formula	theory	remark	κ_AF(300 K) [W/m·K]	thermal diffusivity D at T = 300 K [mm²/s]
amorphous Zr61Al39 oxynitride with 44% N	r2SCAN+rVV10	a learned potential made the glass; this method failed its lab check; its conductivities tend to be low	0.995	0.418
TiO2 glass	r2SCAN+rVV10	a learned potential made the glass; this method failed its lab check; its conductivities tend to be low	1.24	0.460
Si0.228C0.489N0.283:H glass (8 at.% H, ρ = 2.887 g/cm³)	r2SCAN+rVV10	a learned potential made the glass; the alloy has partly unmixed; this method failed its lab check; its conductivities tend to be low	1.47	0.707
amorphous Sb47Ge23Te30	r2SCAN+rVV10	a learned potential made the glass; this method failed its lab check; its conductivities tend to be low	0.159	0.126
zinc tin gallium aluminum oxide glass (Zn0.55Sn0.21Ga0.13Al0.11O1.33)	r2SCAN+rVV10	a learned potential made the glass; this method failed its lab check; its conductivities tend to be low	0.793	0.301
Se-Ge-Te glass (27 at.% Ge and 23 at.% Te, balance Se)	r2SCAN+rVV10	a learned potential made the glass; this method failed its lab check; its conductivities tend to be low	0.131	0.107
aluminum lanthanum yttrium titanium oxide glass (Al0.5La0.3Y0.13Ti0.07O1.535)	r2SCAN+rVV10	a learned potential made the glass; this method failed its lab check; its conductivities tend to be low	0.846	0.377
Si0.838C0.075N0.088:H glass (20 at.% H, ρ = 2.205 g/cm³)	r2SCAN+rVV10	a learned potential made the glass; the alloy has partly unmixed; this method failed its lab check; its conductivities tend to be low	0.616	0.351